According to r2SCAN+rVV10 shifted to the HSE06 gap, Cs4CmO4 (space group C2/m) has a refractive index at 589 nm (at 32° from a) of 1.90, a refractive index at 589 nm (at 26° from b) of 1.97 and a refractive index at 589 nm (at 54° from c) of 2.28.
According to r2SCAN+rVV10 shifted to the HSE06 gap, Zn(H2SO4)2(HSO4)2 (space group P21/c) has a refractive index at 589 nm (at 47° from c) of 1.55, a refractive index at 589 nm (along b) of 1.60 and a refractive index at 589 nm (at 33° from a) of 1.61.
According to r2SCAN+rVV10 shifted to the HSE06 gap, CrSbTe3 (space group No. 62) has a refractive index at 589 nm (along a) of 4.12, a refractive index at 589 nm (along b) of 4.46 and a refractive index at 589 nm (along c) of 4.80.
At the r2SCAN+rVV10 shifted to the HSE06 gap level, C15H12AgF3N4O3S (space group No. 2) shows a refractive index at 589 nm (at 44° from a) of 1.64, a refractive index at 589 nm (at 40° from b) of 1.67 and a refractive index at 589 nm (at 42° from c) of 2.17.
At the r2SCAN+rVV10 shifted to the HSE06 gap level, EuCl2·2H2O (space group No. 15) shows a refractive index at 589 nm (at 14° from a) of 1.69, a refractive index at 589 nm (along b) of 1.70 and a refractive index at 589 nm (at 30° from c) of 1.74.
According to r2SCAN+rVV10 shifted to the HSE06 gap, K6MoP4 (space group No. 186) has a refractive index at 589 nm (across c) of 3.56 and a refractive index at 589 nm (along c) of 3.04.
According to r2SCAN+rVV10 shifted to the HSE06 gap, hexagonal Rb3Sb (space group No. 194) has a refractive index at 589 nm (across c) of 2.01 and a refractive index at 589 nm (along c) of 3.02.
According to r2SCAN+rVV10 shifted to the HSE06 gap, ZnGaAlTe4 (space group No. 82) has a refractive index at 589 nm (across c) of 3.25 and a refractive index at 589 nm (along c) of 3.31.
At the r2SCAN+rVV10 shifted to the HSE06 gap level, C6H5NO4S (space group No. 14) shows a refractive index at 589 nm (at 33° from a) of 1.77, a refractive index at 589 nm (along b) of 1.99 and a refractive index at 589 nm (at 28° from c) of 2.04.
According to r2SCAN shifted to the HSE06 gap+SOC, Co3IrSb12 (space group No. 148) has a refractive index at 589 nm (across c) of 5.69 and a refractive index at 589 nm (along c) of 5.80.
According to r2SCAN+rVV10 shifted to the HSE06 gap, ScSeBr (space group Pmmn) has a refractive index at 589 nm (along a) of 2.62, a refractive index at 589 nm (along b) of 2.81 and a refractive index at 589 nm (along c) of 2.41.
According to r2SCAN+rVV10 shifted to the HSE06 gap, C7H13IO5 (space group No. 5) has a refractive index at 589 nm (along b) of 1.66, a refractive index at 589 nm (at 3° from c) of 1.68 and a refractive index at 589 nm (nearly perpendicular to the bc plane) of 1.82.
At the r2SCAN+rVV10 shifted to the HSE06 gap level, Sm6NiBr10 (space group P-1) shows a refractive index at 589 nm (nearly perpendicular to the bc plane) of 1.81, a refractive index at 589 nm (at 43° from b) of 2.02 and a refractive index at 589 nm (at 23° from c) of 2.12.
According to r2SCAN+rVV10 shifted to the HSE06 gap, C11H12ClNO4S (space group P-1) has a refractive index at 589 nm (at 24° from b) of 1.57, a refractive index at 589 nm (at 37° from a) of 1.91 and a refractive index at 589 nm (at 43° from c) of 2.11.
At the r2SCAN+rVV10 shifted to the HSE06 gap level, C4H12Br4CuN2 (space group No. 15) shows a refractive index at 589 nm (along b) of 1.92, a refractive index at 589 nm (along a) of 2.13 and a refractive index at 589 nm (perpendicular to the ab plane) of 2.33.
At the r2SCAN+rVV10 shifted to the HSE06 gap level, C7H5Cl2N3 (space group No. 2) shows a refractive index at 589 nm (at 27° from a) of 1.64, a refractive index at 589 nm (at 45° from c) of 1.92 and a refractive index at 589 nm (another way at 45° from c) of 1.98.